DFT results

When CFClI⁺ formation from gas-phase CFCl2I (e⁻ + CFCl2I → CFClI⁺ + Cl + 2e⁻) is calculated with r²SCAN-D4//ωB97X-D3(BJ), the thermochemical threshold energy at 0 K is 10.91 eV.

We ran HSE06 ΔSCF on r²SCAN+rVV10 geometries on a surface Al atom (bonded to 3 O, and to F of the adsorbate; 0.5 Å above the adsorbate-free surface's top heavy atom; one of 2 alike) beside reacted WF6 (split into F4W (on Al and O) and 2 × F (on Al)) on bare α-Al2O3(0001) (coverage 0.73 per nm²) (remark: its lab check passed, but had no case like this; other products may be lower) and found that its core-level Al 2p3/2 binding-energy shift (relative to the substrate's own line) is -0.12 eV.

We ran r2SCAN on an O atom (bonded to 1 In and 3 Zn; 3.18 Å from the defect) at an O vacancy (charge +2; the missing O was bonded to 2 In and 2 Zn; nearest metals Zn at 2.0 Å, In at 2.4 Å, In at 2.4 Å, Zn at 3.0 Å and Ga at 3.4 Å) in amorphous 1:1:2 indium-gallium-zinc oxide (remark: not checked against measurements; a learned potential made the glass; includes a lasting rearrangement of the glass; without the cell's charged background, about 0.2 eV higher per unit of positive charge; with the core hole its sign may differ) and found that its initial-state O 1s binding-energy shift (relative to its element's mean in the defect-free film) is 0.62 eV and its initial-state O 1s binding-energy shift (relative to the same atom without the defect) is 0.20 eV.

When the C11b MoSi2(110)/TiN(111)/C11b MoSi2(110) junction with 7 atomic layers of N-terminated rock-salt TiN (layers given from bottom to top, coincidence supercell of 3:7:3 surface cells, strain ≤ 0.8%, close-packed directions rotated by 19° then 19° from one crystal to the next) is calculated with r²SCAN + Landauer transport (remark: this method missed its lab check on sharp joins of pure metals; an idealized interface; sensitive to the cell, as the crystal has few channels), the specific resistance is 13.8 fΩ m², the mean electron reflection probability is 61.2 % and the Landauer conductance per area is 0.04425 ×10¹⁵ S/m².

When H at an interstitial site (H_i) in cubic yttrium(III) oxide (Ia-3, #206) (lowest-energy configuration for each charge state) is calculated with r2SCAN (remark: not checked against measurements), the lowest principal value of the elastic dipole (positive if it expands the crystal) (charge +1, Fermi level at the valence band top) is 0.2 eV, the middle principal value of the elastic dipole (positive if it expands the crystal) (charge +1, Fermi level at the valence band top) is 2.3 eV and the highest principal value of the elastic dipole (positive if it expands the crystal) (charge +1, Fermi level at the valence band top) is 4.7 eV.

When an unsupported (110) slab of rutile TiO2 (space group P42/mnm) containing 4 cation layers (bare surfaces) is calculated with LDA on r²SCAN+rVV10 geometries (remark: not checked against measurements; these methods wrongly put other TiO2 phases below rutile), the energy relative to the bulk rutile (P42/mnm) phase is 230.0 meV per cation.

We ran r²SCAN+rVV10 on Pca2_1 ZrO2:(La,Ge) with 6.25% La and 3.12% Ge on the cation sublattice and 1.56% charge-compensating V_O on the O sublattice (fully relaxed, one Zr29La2GeO63 special quasirandom structure (SQS), single-domain, x_1 along the long axis and x_3 along P, with P referenced to fluorite) (remark: not checked against measurements) and found that its elastic constant C44 is 66 GPa, its elastic constant C55 is 59 GPa and its elastic constant C66 is 90 GPa.

When CF4 on amorphous SiO2 with 4.1 OH/nm² (associative (non-dissociative) adsorption at 0.69 nm⁻²) is calculated with RPBE-D3//r²SCAN+rVV10 (remark: the same calculation in r2SCAN+rVV10 missed its lab check; one small patch, and a learned potential made the glass; the surface is metastable, as it has a lower form), the adsorption energy (negative if bound) is -0.21 eV.

We ran scalar-relativistic r²SCAN on an isolated pair of neutral Ti atoms (lowest electronic state found) and found that its energy of the next electron configuration found above the lowest (1.6 Å apart) is 0.12 eV and its energy of the next electron configuration found above the lowest (1.8 Å apart) is 0.47 eV.

We ran PBEsol on Mo (molybdenum) (Im-3m, #229) (sheared along [001] on (110), cell otherwise free to relax) (remark: not checked against measurements) and found that its engineering shear strain at the peak stress is 31.5 %.

When the band of the rock of NH2 bonded to Si (4 modes per cell) at the reacting site before the step N-H* + MoO2Cl2 → N-MoO2Cl* + HCl on Si(100)-(2×1), with one NH2 and one H on each dimer, and every NH2 on the same side of the row (1.2 nm² cell) is calculated with PBEsol, the harmonic wavenumber (intensity-weighted mean) is 834 cm-1.

When the gas-phase dissociation GeMeF3 → GeF3 + CH3 is calculated with ωB97M-V//ωB97X-D3(BJ) (remark: not checked against measurements), the bond dissociation energy at 0 K is 3.65 eV.

We ran LDA on r²SCAN+rVV10 geometries on an unsupported (10-10) nanosheet of 6 cation layers taken from the wurtzite polymorph of ZnO (P6_3mc) (2×1 cell, with 1 × (O replaced by 2 F) on each face per 34 Å² cell) (remark: not checked against measurements) and found that its surface energy (mean of both faces, relative to the crystal and free HF and H2O at 0 K) is 0.45 J/m², its energy relative to the bulk wurtzite (P63mc) phase and free HF and H2O at 0 K is 77.9 meV per cation, its energy change from the bare film (per O replaced by 2 F, taking up HF and giving off H2O, negative if favorable) is -1.443 eV and its magnitude of the difference between its faces' vacuum levels is 0.01 eV.

We ran scalar-relativistic PBE0 on a single gas-phase pair of neutral Ca and Ru atoms (lowest state found, head-on (180° c.m. scattering), c.m. energies) (remark: not checked against measurements) and found that its distance of closest approach (at 1 eV) is 1.736 Å, its distance of closest approach (at 3 eV) is 1.622 Å, its distance of closest approach (at 10 eV) is 1.452 Å, its distance of closest approach (at 30 eV) is 1.258 Å, its distance of closest approach (at 100 eV) is 1.015 Å and its distance of closest approach (at 300 eV) is 0.802 Å.

We ran r²SCAN ΔSCF on r²SCAN+rVV10 geometries on a surface Ru atom (bonded to O and 9 Ru, and to C and S of the adsorbate; 1.1 Å below the adsorbate-free surface's top heavy atom) beside intact adsorbed COS on (2×2)-O_hcp/Ru(0001) at θ_O = 0.25 (surface coverage 0.99 nm⁻²) (remark: its lab check passed, but had no case like this; partly dissociated, with a bond stretched by over 18%; at best metastable, as a reacted form is lower) and found that its core-level Ru 3d5/2 binding energy (from the Fermi level, calibrated to one measured line) is 280.20 eV, its core-level Ru 3d5/2 binding-energy shift (relative to the substrate's own line) is 0.20 eV, its initial-state part of the Ru 3d5/2 shift (relative to the substrate's own line) is 0.18 eV and its final-state (screening) part of the Ru 3d5/2 shift (relative to the substrate's own line) is 0.02 eV.

When the aqueous ligand exchange [Pt(H2O)4]²⁺ + Cl⁻ → [PtCl(H2O)3]⁺ + H2O is calculated with DLPNO-CCSD(T)/CBS//B3LYP-D4 plus ωB97M-V/SMD solvation with no outer waters (remark: the same calculation in ωB97M-V/SMD missed its lab check; the method's mean absolute error on like measurements is 9.5 log units), the log10 of the binding constant at 25 °C is 19.4.

We ran ωB97M-V//ωB97X-D3(BJ) on loss of H⁺ from gas-phase SiHFBr2⁺ leaving neutral SiFBr2 (remark: not checked against measurements) and found that its dissociation energy at 0 K is 6.78 eV.

We ran PBEsol ΔSCF on HSE06 geometries on a Ga atom (bonded to 3 O at 1.78 to 1.92 Å and 1 N at 1.97 Å; 2.5 Å from the defect's centre; 1.2 Å into the amorphous SiO2 from the interface at the N face (000-1) of GaN) at interstitial H (charge +1; 3.6 Å into the amorphous SiO2 from the interface at the N face (000-1) of GaN) in a stack of SiO2 on the polar faces of GaN (remark: atoms' shifts narrowly missed their lab check; one small model of the interface) and found that its core-level Ga 2p binding-energy shift (relative to the same atom without the defect) is 1.18 eV, its initial-state part of the Ga 2p shift (relative to the same atom without the defect) is 1.23 eV and its final-state (screening) part of the Ga 2p shift (relative to the same atom without the defect) is -0.05 eV.

When the etch step *IrO + *O → IrO2(g) (the Ir is an adatom, and takes O from the terrace) on Ir(111) with 1.0×10¹⁴ O/cm² on its terrace (cell area 1.02 nm²) is calculated with rev-vdW-DF2//r²SCAN+rVV10 (remark: not checked against measurements), the reaction energy (to the adsorbed products, before desorption) is 0.49 eV.

When the first intermediate in the aqueous cleavage of the Hf-O bond of Hf(OH)3-OSi(OH)3 (a cluster model of a silicate of Hf) by HF2⁻ (3 further explicit waters, etchant at 1 mol/L, a path on which the metal first binds the new group; at this point: with the bond whole and a new group other than water on the metal) is calculated with B3LYP-D4/C-PCM, the Hf-O distance (bond to the leaving group) is 2.019 Å, the Hf-F distance (new bond) is 2.022 Å and the angle between the new bond and the bond to the leaving group is 164 degrees.

We ran r²SCAN+rVV10 on Ru replacing In (Ru_In) in zinc-blende indium(III) arsenide and found that its distance from the Ru atom to its nearest neighbour, As (charge +1) is 2.39 Å and its displacement of the Ru atom from the lattice site (charge +1) is 0.06 Å.

We ran r²SCAN+rVV10 on one Cu atom on free-standing pristine monolayer 1T-SnS2 (at the transition state for passing through) and found that its distance from the sheet's mid-plane is 0.00 Å, its Bader charge of Cu is 0.29 e, its shortest Cu-S distance is 2.15 Å, its shortest Cu-Sn distance is 2.39 Å and its deformation energy of the sheet is 2.31 eV.

We ran rev-vdW-DF2 on Ta(NH2)Cl adsorbed on the nitrogen-terminated (10-11) face of epsilon-phase TaN and found that its net Bader charge on the adsorbate is 0.48 e, its work function change on adsorption (one adsorbate per 1.12 nm²) is 0.13 eV and its highest harmonic wavenumber of the adsorbate is 3412 cm-1.

We ran ωB97M-V/C-PCM//B3LYP-D4 on water attack facilitated by H3PO4(aq) on the SiN_x model cluster Si(NH2)F2-NH2 with rupture of the Si–N bond (3 additional explicit water molecules, 1 M etchant, associative mechanism) (remark: this method missed its lab check; in ωB97M-V/SMD it lies below a neighboring minimum, so is no barrier from that side) and found that its Gibbs energy of the fourth transition state relative to the separated reactants (H transfer, 25 °C) is -82.9 kJ/mol.